{"formula": "beta-Si3N4", "sg": "P63/m", "case": "C on Si's site next to O on N's site, charge -1, C1 symmetry", "xc": "RPBE at r2SCAN's lattice", "average C–N bond length over 3 bonds to the defect C [Å]": 1.512, "average O–Si bond length over 2 bonds to the defect O [Å]": 1.644}